{"formula": "La₅Ru₃Ga₂", "sg": "I2₁3", "xc": "r²SCAN", "ρ [g/cc]": 7.78, "E_compound − E_competing phases [meV/atom]": -39, "energy of cohesion [eV per atom]": 4.95, "D(EF) [per eV per atom]": 0.69}
{"formula": "Zr2MnFe3", "sg": "R-3m", "xc": "r²SCAN", "ρ [g/cc]": 7.41, "E_compound − E_competing phases [meV/atom]": 6, "energy of cohesion [eV per atom]": 4.95, "D(EF) [per eV per atom]": 0.33}
{"formula": "NaCuZrSe₃", "sg": "Cmcm", "case": "non-spin-polarized", "xc": "r²SCAN", "ρ [g/cc]": 5.20, "energy of cohesion [eV per atom]": 4.29}
{"formula": "W₃I₇", "sg": "P2₁/c", "xc": "r²SCAN", "ρ [g/cc]": 5.94, "E_compound − E_competing phases [meV/atom]": 10, "energy of cohesion [eV per atom]": 3.51}
{"formula": "Ba₂PbGeO₅", "sg": "P2₁", "xc": "r²SCAN", "ρ [g/cc]": 6.58, "E_compound − E_competing phases [meV/atom]": 73, "energy of cohesion [eV per atom]": 5.06}
{"formula": "Y₂MoTe₃O₁₂", "sg": "Pnma", "xc": "r2SCAN+rVV10", "ρ [g/cc]": 5.64, "E_compound − E_competing phases [meV/atom]": -26, "energy of cohesion [eV per atom]": 5.38}
{"formula": "Pd₅Au₇", "sg": "C2/m", "xc": "r²SCAN", "ρ [g/cc]": 16.11, "E_compound − E_competing phases [meV/atom]": 31, "energy of cohesion [eV per atom]": 3.78, "D(EF) [per eV per atom]": 0.36}
{"formula": "defect chalcopyrite HgIn2Te4", "sg": "I-4", "xc": "r2SCAN+rVV10", "ρ [g/cc]": 6.33, "E_compound − E_competing phases [meV/atom]": -16, "energy of cohesion [eV per atom]": 2.65, "measured": "density 6.3 g/cm³ (defect chalcopyrite, structure assignment marked uncertain)"}
{"formula": "calcite-type indium orthoborate", "xc": "r²SCAN", "ρ [g/cc]": 5.50, "E_compound − E_competing phases [meV/atom]": -90, "energy of cohesion [eV per atom]": 5.71}
{"formula": "Sr₃CoN₃", "sg": "P6₃/m", "xc": "r²SCAN", "ρ [g/cc]": 4.55, "E_compound − E_competing phases [meV/atom]": -2, "energy of cohesion [eV per atom]": 4.19}
{"formula": "MgGa2SnN4", "sg": "Pmn21", "xc": "r2SCAN+rVV10", "ρ [g/cc]": 5.62, "E_compound − E_competing phases [meV/atom]": 20, "energy of cohesion [eV per atom]": 4.41}
{"formula": "samarium orthoantimonate", "sg": "P2₁/c", "xc": "r²SCAN", "ρ [g/cc]": 7.16, "E_compound − E_competing phases [meV/atom]": -65}
{"formula": "Ga7MoSi8O28", "sg": "P1", "xc": "r²SCAN", "ρ [g/cc]": 4.32, "E_compound − E_competing phases [meV/atom]": 64, "energy of cohesion [eV per atom]": 5.76}
{"formula": "Y₂₄Cu₇MoO₄₈", "sg": "P1", "xc": "r2SCAN+U", "ρ [g/cc]": 5.51, "E_compound − E_competing phases [meV/atom]": 82}
{"formula": "Li₄Sr₃P₄", "sg": "Immm", "xc": "r²SCAN", "ρ [g/cc]": 3.13, "E_compound − E_competing phases [meV/atom]": -12, "energy of cohesion [eV per atom]": 3.38}
{"formula": "Cr₇TiO₁₂", "sg": "P1", "xc": "r²SCAN", "ρ [g/cc]": 5.14, "E_compound − E_competing phases [meV/atom]": 17, "energy of cohesion [eV per atom]": 5.67}
{"formula": "SrSn4O9", "sg": "P321", "xc": "r²SCAN", "ρ [g/cc]": 5.42, "E_compound − E_competing phases [meV/atom]": 192, "energy of cohesion [eV per atom]": 4.78}
{"formula": "Cd₄ZnS₅", "sg": "I4̄m2", "xc": "r2SCAN+rVV10", "ρ [g/cc]": 4.71, "E_compound − E_competing phases [meV/atom]": 14, "energy of cohesion [eV per atom]": 3.05}
{"formula": "ZnPdF₆", "sg": "R3̄", "xc": "r2SCAN+rVV10", "ρ [g/cc]": 5.08, "E_compound − E_competing phases [meV/atom]": -80, "energy of cohesion [eV per atom]": 3.36, "measured": "density 4.9 g/cm³ (LiSbF6 type, X-ray)"}
{"formula": "Y₂NiZn", "sg": "P2₁/m", "xc": "r²SCAN", "ρ [g/cc]": 5.81, "E_compound − E_competing phases [meV/atom]": 28, "energy of cohesion [eV per atom]": 3.94, "D(EF) [per eV per atom]": 0.84}
{"formula": "AgBiMo₂O₈", "sg": "C2/m", "xc": "r2SCAN+rVV10", "ρ [g/cc]": 6.80, "E_compound − E_competing phases [meV/atom]": 25, "energy of cohesion [eV per atom]": 5.15}
{"formula": "Sc₇Rh₂Te₂", "sg": "Imm2", "xc": "r2SCAN+rVV10", "ρ [g/cc]": 5.37, "E_compound − E_competing phases [meV/atom]": 11, "energy of cohesion [eV per atom]": 5.10, "D(EF) [per eV per atom]": 0.73}
{"formula": "Cs₂Hg₃Se₄", "sg": "Ibam", "xc": "r2SCAN+rVV10", "ρ [g/cc]": 6.81, "E_compound − E_competing phases [meV/atom]": -36, "energy of cohesion [eV per atom]": 2.38, "measured": "density 6.83 g/cm³ (orthorhombic, X-ray density)"}
{"formula": "TcFe₁₂", "sg": "R3̄", "xc": "r²SCAN", "ρ [g/cc]": 8.21, "E_compound − E_competing phases [meV/atom]": 23, "energy of cohesion [eV per atom]": 4.76, "D(EF) [per eV per atom]": 0.77}
{"formula": "YBi3O6", "sg": "Pa-3", "xc": "r²SCAN", "ρ [g/cc]": 7.89, "energy of cohesion [eV per atom]": 4.66}
{"formula": "BaTa₄O₁₁", "sg": "P6₃22", "xc": "r²SCAN", "ρ [g/cc]": 8.00, "E_compound − E_competing phases [meV/atom]": 12, "energy of cohesion [eV per atom]": 7.26}
{"formula": "CoAl31Bi16Sb16", "sg": "C2", "xc": "r2SCAN+rVV10", "ρ [g/cc]": 5.29, "E_compound − E_competing phases [meV/atom]": 67, "energy of cohesion [eV per atom]": 3.30, "D(EF) [per eV per atom]": 0.11}
{"formula": "Y2Mo3O12", "sg": "Pba2", "xc": "r²SCAN", "ρ [g/cc]": 3.86, "E_compound − E_competing phases [meV/atom]": 7, "energy of cohesion [eV per atom]": 6.21, "measured": "Y2Mo3O12 (tetragonal, P-421m): density 4.79 g/cm³"}
{"formula": "Al35SiAs36", "sg": "P-3m1", "xc": "r²SCAN", "ρ [g/cc]": 4.69, "E_compound − E_competing phases [meV/atom]": 321, "energy of cohesion [eV per atom]": 3.54, "D(EF) [per eV per atom]": 0.13}
{"formula": "InSnTe", "sg": "R3̄m", "xc": "r²SCAN", "ρ [g/cc]": 5.37, "E_compound − E_competing phases [meV/atom]": 14, "energy of cohesion [eV per atom]": 2.93}
{"formula": "Nb₃As", "sg": "P4₂/n", "xc": "r²SCAN", "ρ [g/cc]": 8.46, "E_compound − E_competing phases [meV/atom]": -29, "energy of cohesion [eV per atom]": 6.05, "D(EF) [per eV per atom]": 0.60}
{"formula": "CdGa2Se2", "sg": "R-3m", "xc": "rev-vdW-DF2", "ρ [g/cc]": 4.99, "E_compound − E_competing phases [meV/atom]": 110}